DFT results

[r²SCAN] CaPtIrO6 in P-31c, #163: magnetic moment = 0.00 μB per atom
[r2SCAN+U] CaCrF4 in I4/mcm, #140: magnetic moment = 0.67 μB per atom
[r2SCAN+U] Ba3Bi2FeO9 in P-3m1, #164: magnetic moment = 0.00 μB per atom
[r2SCAN+rVV10] Tl2MnHf2Se6 in C2/m, #12: magnetic moment = 0.00 μB per atom
[r2SCAN+U] CuCrF6 in R-3, #148: magnetic moment = 0.12 μB per atom
[r²SCAN] Mn in Im-3m, #229: magnetic moment = 0.00 μB per atom
[r2SCAN+U+rVV10] CdI2-type VCl2: magnetic moment = 0.00 μB per atom
[r2SCAN+U] Mg2MoO4 in P4_122, #91: magnetic moment = 0.00 μB per atom
[r2SCAN+U] Ga2V2O7 in C2/c, #15: magnetic moment = 0.18 μB per atom
[r2SCAN+U] cubic perovskite KMnF3 in Pm-3m, #221: magnetic moment = 0.00 μB per atom
[r²SCAN] InMo4S8 in F-43m, #216: magnetic moment = 0.08 μB per atom
[r²SCAN] ThCr2Si2-type LaCo2P2 in I4/mmm, #139: magnetic moment = 0.00 μB per atom; vs experimental value: saturation moment per atom = 0.156 μB (tetragonal, magnetic measurement)